crystal, system, method, remark, energy relative to the polar Pca21 phase [meV per formula unit]
"orthorhombic antipolar Hf0.5Zr0.5O2 (space group No. 61, Pbca) containing samarium on 6.25% of its cation sites and charge-balancing oxygen vacancies on 1.56% of its O sites", "stress-free, one quasi-random Hf15Zr15Sm2O63 cell", DFT-r2SCAN, not checked against measurements, -8.1
monoclinic P21/c Hf0.5Zr0.5O2 doped with 18.8% Sn on the cation sites, "stress-free, one quasi-random Hf13Zr13Sn6O64 cell", r2SCAN+rVV10, not checked against measurements, -25.4
"(Sc,Ta)-codoped HfO2 in the non-polar Pbcn phase, with Sc on 6.25% and Ta on 6.25% of cation sites", "stress-free, one quasi-random Hf28Sc2Ta2O64 cell", DFT (LDA), not checked against measurements, 111.9
antipolar o-HfO2 (Pbca) with 3.12% anion-site N doping compensated by V_O on 1.56% of O sites, "stress-free, Hf32O61N2 cell", DFT (LDA), not checked against measurements, -14.9
charge-compensated Mo-doped monoclinic HfO2 (P21/c) with Mo on 6.25% of the metal sites and metal vacancies on 3.12% of the metal sites, "stress-free, one quasi-random Hf29Mo2O64 cell", DFT-r2SCAN, not checked against measurements, -62.6
"Pbcn-phase HfO2 with In substituting 18.8% of the cations, compensated by O vacancies at 4.69% of O sites", "stress-free, one quasi-random Hf26In6O61 cell", r2SCAN+rVV10, not checked against measurements, 106.5
"Nb:Hf0.5Zr0.5O2, tetragonal P42/nmc, 12.5% cation-site substitution with 3.12% cation-site vacancies as charge compensation", "stress-free, one quasi-random Zr14Hf13Nb4O64 cell", r2SCAN+rVV10, "this method missed its lab check; the tetragonal cell is distorted, and is tetragonal only on average", 32.7
"tetragonal (P42/nmc) ZrO2 with Y on 12.5% of the cation sites, Si on 6.25% of the cation sites and compensating vacancies on 3.12% of the O sites", "stress-free, one quasi-random Zr26Y4Si2O62 cell", DFT (LDA), the same calculation in r2SCAN+rVV10 missed its lab check, -84.8
m-HfO2 (P21/c), stress-free, DFT-r2SCAN, not checked against measurements, -61.7
monoclinic (P21/c) ZrO2 with Sc on 6.25% of cation sites and F on 3.12% of anion sites, "stress-free, one quasi-random Zr30Sc2O62F2 cell", DFT-r2SCAN, not checked against measurements, -48.5
m-Hf0.5Zr0.5O2 (space group P21/c) with substitutional Al at 3.12% and Ga at 3.12% of cation sites plus charge-compensating vacancies at 1.56% of O sites, "stress-free, one quasi-random Hf15Zr15AlGaO63 cell", r2SCAN+rVV10, not checked against measurements, -36.7
antipolar Pbca ZrO2 co-doped with 3.12% Ga and 3.12% Sc on the cation sublattice and charge-compensated by 1.56% vacancies on the O sublattice, "stress-free, one quasi-random Zr30GaScO63 cell", DFT (LDA), not checked against measurements, -6.8
"Lu,Nb co-doped antipolar orthorhombic Pbca ZrO2 with 3.12% Lu and 3.12% Nb on the cation sites", "stress-free, one quasi-random Zr30LuNbO64 cell", DFT-r2SCAN, not checked against measurements, -9.9
baddeleyite-type (P21/c) HfO2 with 4.69% of O sites left empty and no charge compensation of the vacancies, "stress-free, Hf32O61 cell", HSE06 on r2SCAN+rVV10 geometries, not checked against measurements, -56.9
charge-compensated Gd-doped tetragonal Hf0.5Zr0.5O2 (P42/nmc) with Gd on 6.25% of cation sites and vacancies on 1.56% of O sites, "stress-free, one quasi-random Hf15Zr15Gd2O63 cell", HSE06 on r2SCAN+rVV10 geometries, the same calculation in r2SCAN+rVV10 missed its lab check, 18.6
antipolar orthorhombic (Pbca) HfO2 with Mg on 3.12% of the cation sites and compensating vacancies on 1.56% of the O sites, "stress-free, one quasi-random Hf31MgO63 cell", DFT-r2SCAN, not checked against measurements, -12.8